First-principles data

CoRuAl2 in Fm-3m by r²SCAN → shear modulus μ 127 GPa, E 310 GPa
Cs2(N3)I in P4/mbm by HSE → calculated smallest direct band-gap energy Eg,dir 5.36 eV
Sr(NO3)2 in Pa-3, No. 205 by r²SCAN → shear modulus μ 14 GPa, E 37 GPa; vs experiment: shear modulus 13.8 GPa (298 K, Hill average of single-crystal elastic constants), Young's modulus 30.9 GPa (293 K, Hill average of single-crystal elastic constants)
Mg4ZrS5 in P63/mmc, No. 194 by r²SCAN → magnetic moment per atom 0.00 μ_B/atom